formula & symmetry & case & functional & remark & result \\
\hline
F⁻ attack on a SiH3-GeH3 cluster representing SiGe with Si–Ge bond rupture in aqueous medium & - & 3 further explicit waters, etchant at 1 mol/L, associative path & ωB97M-V/SMD//B3LYP-D4 & this method missed its lab check & electronic energy of the product complex relative to the isolated reactants -78.5 kJ mol⁻¹ \\
cubic ZnTe & F-43m, no. 216 & Zr on the Zn site (Zr_Zn) & HSE06 & - & ZPL position for hole capture by a center of charge 0 1.37 eV; relaxation energy for hole capture in charge state 0 0.31 eV; free-to-bound emission peak (radiative hole capture, initial q = 0) 1.06 eV; PL band width W(300 K) for hole capture by the 0 state 0.30 eV \\